First-principles data

O vacancy with extra NH, near the a-Al$_{2}$O$_{3}$/a-InGaZnO$_{4}$ interface, d$_{int}$ = 0.7 Å (in a-InGaZnO$_{4}$, from interface #2) by HSE06 (remark: one site in one model; not checked against measurements) → NH-radical binding energy (bound if >0), q = +1 before and after binding 4.55 eV, NH-radical binding energy (bound if >0), q = 0 before and after binding 5.65 eV